| Compound | Space group | System | Theory | Result |
|---|---|---|---|---|
| Hf₃S₃Se₂Te | P3m1 | ε_biax = +2.25% in the (0001) plane | rev-vdW-DF2 | volume per atom 25.2 Å³ per atom |
| TiSiC2 | P-4m2 | +0.8% uniaxial strain along [100] | N12-SX | theoretical band gap 1.75 eV |